Cu (copper) (Fm-3m), randomly distributed Co_Cu substitutional defects, concentration of 12.0 per 100 lattice sites, magnetic moments initialized parallel by GGA-PBEsol (remark: from only two cells) -> typical Co–Co nearest-neighbor distance 2.41 angstrom, typical distance d(Co–Cu) to the closest Cu atom 2.48 angstrom, typical Cu–Cu nearest-neighbor distance 2.49 angstrom